First-principles data

When one H2O molecule on free-standing monolayer h-BN with a triangular nine-atom hole (six B and three N) whose 9 rim atoms each carry one H (at the transition state for permeation) is calculated with r2SCAN+rVV10 (remark: the top lies outside the opening, and another way may avoid it; within the noise), the harmonic wavenumber of guest mode 7 in descending order of frequency (sheet held fixed) is 59 cm^-1 and the harmonic wavenumber of guest mode 8 in descending order of frequency (sheet held fixed) is 41 cm^-1.
When one NH3 molecule on free-standing graphene with a 10-atom vacancy cluster (two fused rings) edged by 8 C-H groups (one H per rim carbon) (at the transition state for permeation) is calculated with r2SCAN+rVV10, the harmonic wavenumber of guest mode 7 in descending order of frequency (sheet held fixed) is 275 cm^-1, the harmonic wavenumber of guest mode 8 in descending order of frequency (sheet held fixed) is 263 cm^-1, the harmonic wavenumber of guest mode 9 in descending order of frequency (sheet held fixed) is 167 cm^-1, the harmonic wavenumber of guest mode 10 in descending order of frequency (sheet held fixed) is 137 cm^-1 and the imaginary frequency along the reaction coordinate with the sheet fixed is 138 cm^-1.